* scandium orthoaluminate perovskite (#62): r2SCAN meta-GGA net magnetic moment 0.00 μB per atom
* Ba₂CdTeO₆ (#148): r2SCANh net magnetic moment 0.00 μB per atom
* Tb₄Fe₂₉Si₅ (#12): r2SCAN meta-GGA (remark: 4f moments left out) net magnetic moment 1.82 μB per atom
* SmCu₂Ge₂ (#139): r2SCAN meta-GGA (remark: 4f moments left out) net magnetic moment 0.00 μB per atom
* DyCuOSe (#129): r2SCAN meta-GGA (remark: 4f moments left out) net magnetic moment 0.00 μB per atom
* Nd₂PdGe₃ (#25): r2SCAN meta-GGA (remark: 4f moments left out) net magnetic moment 0.00 μB per atom
* Nb₃MoSe₂S₆ (#44): rev-vdW-DF2 net magnetic moment 0.00 μB per atom
* ErAuAl₄Ge₂ (#166): r2SCAN meta-GGA (remark: 4f moments left out) net magnetic moment 0.00 μB per atom
* Re2N (P63/mmc): r2SCAN meta-GGA net magnetic moment 0.00 μB per atom
* Cu3GaS4 (I-42m): HSE06 hybrid DFT net magnetic moment 0.19 μB per atom
* Nd₂Pt₈Si (#38): r2SCAN meta-GGA (remark: 4f moments left out) net magnetic moment 0.00 μB per atom
* LiTaO2 (P63/mmc): r2SCAN+rVV10 net magnetic moment 0.00 μB per atom
* Co₃S₈ (#148): r2SCAN meta-GGA net magnetic moment 0.09 μB per atom
* breithauptite (nickel monoantimonide): revTPSS net magnetic moment 0.00 μB per atom
* Nb₄NiBi₂ (#140): r2SCAN meta-GGA net magnetic moment 0.00 μB per atom
* FeIn₂S₄ (iron diindium tetrasulfide) (#164): r2SCAN+rVV10 (remark: the magnetic order is undecided) net magnetic moment 0.00 μB per atom